DFT results

Formula & Symmetry & System & Theory & Remark & Result \\
\hline
LiVSi2O6 & C2/c & (110) surface, 12.5 Å film & MVS & - & valence band maximum below the vacuum level 4.55 eV \\
CaMgZn2Al & I-4m2 & neutral Mg interstitial, 25-atom cell & r2SCAN+rVV10 & - & density of states within about 0.4 eV of the Fermi energy 0.402 states/eV per atom \\
Mg3Cd3Zn2Se8 & P-4 & neutral Mg vacancy (site 2 of 2), 32-atom cell, from the pure elements & PBEsol & doubtful & formation energy 4.66 eV \\
Pt4V3Ta & Fmm2, #42 & - & HSEsol & - & theoretical Eg 0.00 eV \\
In2Al2Mo2Sc & Imm2, #44 & - & WC & - & theoretical Eg 0.00 eV \\
Hg4SeSTe2 & C2, #5 & - & LDA & - & theoretical Eg 0.00 eV \\
ZnCu3 & C2/m, #12 & neutral antisite Cu on the Zn sublattice, 32-atom supercell & r2SCAN & - & mean radial shift ⟨Δr⟩ of the defect's first neighbours (negative if inward) -0.015 Å; largest displacement of a host atom 0.017 Å \\
InZnNO & Pca21, #29 & - & HSE06 & - & median of the energy distribution of optical transitions 6.695 eV \\
AlB2 & P6/mmm & - & WC & - & density of states within about 0.4 eV of the Fermi energy 0.108 states/eV per atom \\
SnCsF3 & Pnma, #62 & (010) face, 9.0 Å thick film & HISS+SOC & - & valence band maximum below the vacuum level 6.25 eV \\
NiLi2O3 & C2/m, #12 & (010) face, 4.2 Å thick film & PBEsol & - & maximum site-projected spin moment 0.959 μ_B \\
Rh3Ta & P63/mmc, #194 & (0001) face, 6.6 Å thick film & HSE06 & - & theoretical Eg 0.00 eV \\
GaTi4C2 & Cmcm, #63 & neutral antisite Ga on the Ti sublattice (14-fold site), 42-atom supercell & r2SCAN & - & density of states within about 0.4 eV of the Fermi energy 0.485 states/eV per atom \\
Mg2NbRh4In & P4/mmm & Al substituting for In, 1 in 4 & PET-OMat-S (machine-learned potential) & - & substitutional energy -1.01 eV \\
Sc4GeTe4 & C2/m, #12 & (110) face, 15.1 Å thick film & r2SCAN & - & average nearest-neighbor distance 2.753 Å; slab thickness between the outermost nuclei 15.29 Å; minimum interatomic distance 2.523 Å \\
GaAlNi10As2 & I4/mmm, #139 & - & MACE-MPA-0 (machine-learned potential) & - & K0 166 GPa \\